DFT results

We ran PBEsol+DMFT on Co3Cu2 [R-3m, no. 166] and found that its largest screened d-shell local moment in the paramagnetic phase is 0.944 μ_B, its max. d-shell μ_inst is 1.633 μ_B and its effective mass enhancement is 2.507.
When CaFeOSe [P21, no. 4] is calculated with PBEsol+DMFT, the largest screened d-shell local moment in the paramagnetic phase is 3.793 μ_B and the max. d-shell μ_inst is 3.822 μ_B.
When a (100)-oriented surface of ScCoH3 [Cmcm, no. 63] (3.4 Å slab) is calculated with PBEsol+DMFT, the largest screened d-shell local moment in the paramagnetic phase is 0.726 μ_B and the max. d-shell μ_inst is 1.438 μ_B.
We ran PBEsol+DMFT on a (100)-oriented surface of TiMoSi4 [C2/m, no. 12] (13.5 Å slab) and found that its largest screened d-shell local moment in the paramagnetic phase is 0.124 μ_B, its max. d-shell μ_inst is 1.711 μ_B and its effective mass enhancement is 1.086.
We ran PBEsol+DMFT on HNiOCl [R3m, no. 160] and found that its largest screened d-shell local moment in the paramagnetic phase is 1.872 μ_B and its max. d-shell μ_inst is 1.905 μ_B.
When Ti2NbIn [Fm-3m, no. 225] is calculated with PBEsol+DMFT, the largest screened d-shell local moment in the paramagnetic phase is 0.146 μ_B, the max. d-shell μ_inst is 1.696 μ_B and the effective mass enhancement is 1.177.
We ran PBEsol+DMFT on SrNiTeO6 [P312] and found that its largest screened d-shell local moment in the paramagnetic phase is 0.013 μ_B and its max. d-shell μ_inst is 1.170 μ_B.
When a Pt substitutional on Ni (12-fold site) in Ni2AuCu [P4mm, no. 99] (1 in every 16 substituted) is calculated with PBEsol+DMFT, the largest screened d-shell local moment in the paramagnetic phase is 0.373 μ_B and the max. d-shell μ_inst is 1.025 μ_B.